First-principles data

| formula | system | functional | remark | change in zero-point energy from the separated reactants to the product [eV] |
|---|---|---|---|---|
| clean Si(001)-2×1 | reaction H2Se(g) → SeH* + H* (dissociative adsorption) at neighbouring atoms of two dimers in one row (bare Si and bare Si), 2.36 nm² cell | r2SCAN+rVV10 | a state with two lone dangling bonds may have a lower, spin-polarized form | 0.08 |